First-principles data

## cubic Li2TlAl (space group Fm-3m)
r2SCAN+rVV10 results
heat of formation: -0.13 eV per atom

## Hf3Zr2N5 (space group R-3m), at 12 GPa
DFT-PBEsol results
atomic volume: 11.1 A^3/atom

## monoclinic zinc pyroarsenate (space group C2/m), +2% equibiaxial strain in (010)
DFT-PBEsol results
hole effective mass (harmonic mean over directions): 1.804 mₑ
E_strained − E_unstrained: 4.057 meV/atom
mean in-plane stress σ_∥ (positive = tensile): 2.953 GPa

## monoclinic HfWO4 (space group P21/c), +1% uniaxial strain parallel to [010]
MACE-MPA-0 (machine-learned potential) results
E_strained − E_unstrained: 0.300 meV/atom
axial stress under uniaxial loading (tensile positive): 0.742 GPa

## rock-salt tin selenide, +1.6% equibiaxial strain in (001)
DFT (LDA) results
E_strained − E_unstrained: 5.303 meV/atom
mean in-plane stress σ_∥ (positive = tensile): 2.440 GPa

## BaPbZr2O6 (space group P4/mmm), +3% uniaxial strain along [110]
PET-OMat-S (machine-learned potential) results
atomic volume: 15.1 A^3/atom

## titanium nitride
PBE+D3(BJ)-ATM results
remark: without LO-TO splitting
highest Γ-point phonon frequency: 531 cm⁻¹

## tetragonal CoIn3 (space group P42/mnm), -0.75% equibiaxial strain in (001)
DFT-PBEsol results
DOS near E_F (about ±0.4 eV): 0.434 states/eV per atom
E_strained − E_unstrained: 1.137 meV/atom
mean in-plane stress σ_∥ (positive = tensile): -1.178 GPa

## rhombohedral Ge2BiInTe5 (space group R3m)
rev-vdW-DF2 results
atomic volume: 30.7 A^3/atom

## trigonal Zr2TiC3 (space group P-3m1)
r2SCAN+rVV10 results
remark: doubtful: it includes the strain energy of another functional's geometry
heat of formation: -1.02 eV per atom

## t-hafnium oxide, -0.8% uniaxial strain parallel to [100]
vdW-DF2 results
E_strained − E_unstrained: 0.294 meV/atom
axial stress under uniaxial loading (tensile positive): -1.438 GPa

## InAlPAs (space group R3m)
PBE+D3(BJ) results
remark: without LO-TO splitting
highest Γ-point phonon frequency: 383 cm⁻¹

## cubic La2NiSnO6 (space group Fm-3m), under 10 GPa
DFT-PBE results
maximum local spin moment: 1.523 μB

## Al3N2P (space group Imm2)
PET-OMat-S (machine-learned potential) results
remark: without LO-TO splitting
highest Γ-point phonon frequency: 639 cm⁻¹

## trigonal lithium hexafluorozirconate, -0.5% equibiaxial strain in (0001)
DFT (LDA) results
remark: doubtful
average electron effective mass: 4.31 mₑ

## KNi2In9 (space group P6/mmm)
DFT-PBE results
heat of formation: -0.13 eV per atom

## triclinic FeCoV2O6 (space group P-1)
DFT-r2SCAN results
magnetic moment: 0.10 μ_B/atom

## trigonal ScCu2GaO4 (space group P-3m1)
DFT-HSE06 results
calculated electronic band gap: 2.34 eV

## rock-salt tin telluride (space group Fm-3m), +0.8% uniaxial strain parallel to [110]
DFT (LDA) results
calculated electronic band gap: 0.00 eV
lab value: unstrained SnTe (NaCl type, Fm-3m): band gap = 0.18 eV (300 K)

## Al3P2As (space group C222), +2.4% biaxial strain in the (001) plane
PET-OMat-S (machine-learned potential) results
E_strained − E_unstrained: 8.954 meV/atom
mean in-plane stress σ_∥ (positive = tensile): 2.700 GPa

## trigonal MgZnO2 (space group P3m1), +1.5% equibiaxial strain in (0001)
MACE-MPA-0 (machine-learned potential) results
remark: without LO-TO splitting
highest Γ-point phonon frequency: 492 cm⁻¹

## orthorhombic In2GaP3 (space group Imm2), -2.4% uniaxial strain parallel to [001]
DFT-PBEsol results
atomic volume: 23.3 A^3/atom

## Y2Sc2InN5 (space group R3m)
DFT-r2SCAN results
heat of formation: -1.64 eV per atom

## CdZnS2 (space group P3m1), -4.5% biaxial strain in the (0001) plane
PET-OMat-S (machine-learned potential) results
atomic volume: 21.7 A^3/atom

## rhombohedral Li2Sn2C3 (space group R3m), under 2 GPa
PBE+D3 results
atomic volume: 14.0 A^3/atom

## Ti3VO8 (space group C2/m), -1.5% biaxial strain in the (100) plane
DFT-PBEsol results
remark: doubtful
DOS near E_F (about ±0.4 eV): 0.285 states/eV per atom
spin polarization ratio near the Fermi energy: 80.04 %

## monoclinic InGaAl2As2Sb2 (space group C2)
DFT-PBE results
heat of formation: -0.24 eV per atom

## trigonal CdHgZn2S4 (space group P3m1), in the MgHgZn2S4 lattice
SCAN results
calculated direct band gap: 1.046 eV

## orthorhombic Ba4MgZnAs4 (space group I222)
PET-OMat-S (machine-learned potential) results
lowest zone-center optical phonon frequency (negative if imaginary): 55.03 cm⁻¹

## orthorhombic ZnFeNiO4 (space group Imma)
DFT-r2SCAN results
DOS near E_F (about ±0.4 eV): 0.375 states/eV per atom
spin polarization ratio near the Fermi energy: -15.77 %
maximum local spin moment: 2.618 μB

## BaNi2GeSi (space group I4mm)
DFT-PBEsol results
DOS near E_F (about ±0.2 eV): 0.585 states/eV per atom

## alpha-SnO (space group P4/nmm)
PBE+D3(BJ) results
remark: without LO-TO splitting
highest Γ-point phonon frequency: 450 cm⁻¹